DFT results

We ran r2SCAN meta-GGA on MgNbPt6 in P4/mmm and found that its shear modulus is 101 GPa, its Young's modulus is 266 GPa, its Poisson ratio is 0.31, its density is 17.4 g/cm³, its hydrostatic bulk modulus is 234 GPa and its universal anisotropy index is 0.34. When orthorhombic Pa2CrPbO8 in Cmmm is calculated with r2SCAN meta-GGA, the shear modulus is 57.9 GPa, the Young's modulus is 154 GPa, the Poisson ratio is 0.33, the density is 8.31 g/cm³, the hydrostatic bulk modulus is 145 GPa and the universal anisotropy index is 2.5. We ran r²SCAN+rVV10 on orthorhombic sulfur monobromide in Aea2 and found that its shear modulus is 6.8 GPa, its Young's modulus is 16.7 GPa, its Poisson ratio is 0.24, its density is 3.26 g/cm³, its hydrostatic bulk modulus is 10.2 GPa and its universal anisotropy index is 0.59. We ran r2SCAN meta-GGA on orthorhombic Pt2YSr in Pmn2_1 and found that its shear modulus is 31.5 GPa, its Young's modulus is 83.5 GPa, its Poisson ratio is 0.32, its density is 9.71 g/cm³, its hydrostatic bulk modulus is 78.5 GPa and its universal anisotropy index is 0.39. When monoclinic C10H14O3 in P2_1 is calculated with r²SCAN+rVV10, the shear modulus is 5.3 GPa, the Young's modulus is 13.9 GPa, the Poisson ratio is 0.31, the density is 1.40 g/cm³, the hydrostatic bulk modulus is 11.8 GPa and the universal anisotropy index is 2.4. We ran r2SCAN meta-GGA on rhombohedral IrScF6 in R-3 and found that its shear modulus is 24.1 GPa, its Young's modulus is 54.6 GPa, its Poisson ratio is 0.13, its density is 5.41 g/cm³, its hydrostatic bulk modulus is 20.7 GPa and its universal anisotropy index is 5.6. We ran r2SCAN meta-GGA on hexagonal Al3AuNb2 in P6_3/mmc and found that its shear modulus is 106 GPa, its Young's modulus is 262 GPa, its Poisson ratio is 0.24, its density is 8.03 g/cm³, its hydrostatic bulk modulus is 166 GPa and its universal anisotropy index is 0.02. When hexagonal SnAlSr in P6_3/mmc is calculated with r2SCAN meta-GGA, the shear modulus is 30.9 GPa, the Young's modulus is 74.4 GPa, the Poisson ratio is 0.21, the density is 4.48 g/cm³, the hydrostatic bulk modulus is 39.1 GPa and the universal anisotropy index is 0.67. When rhombohedral IrSi64 in R-3m is calculated with r2SCAN meta-GGA, the shear modulus is 59.9 GPa, the Young's modulus is 149 GPa, the Poisson ratio is 0.24, the density is 2.54 g/cm³, the hydrostatic bulk modulus is 97.2 GPa and the universal anisotropy index is 0.44. When orthorhombic Ga2PtPd6 in Fmmm is calculated with r2SCAN meta-GGA, the shear modulus is 39.8 GPa, the Young's modulus is 111 GPa, the Poisson ratio is 0.40, the density is 12.1 g/cm³, the hydrostatic bulk modulus is 177 GPa and the universal anisotropy index is 3.8. When monoclinic PtBaSb2 in P2/m is calculated with r²SCAN+rVV10, the shear modulus is 25.9 GPa, the Young's modulus is 66.6 GPa, the Poisson ratio is 0.29, the density is 8.25 g/cm³, the hydrostatic bulk modulus is 46.6 GPa and the universal anisotropy index is 5.1. When tetragonal PdLaGe2Si in I4mm is calculated with r2SCAN meta-GGA, the shear modulus is 46.1 GPa, the Young's modulus is 120 GPa, the Poisson ratio is 0.30, the density is 7.10 g/cm³, the hydrostatic bulk modulus is 102 GPa and the universal anisotropy index is 0.14.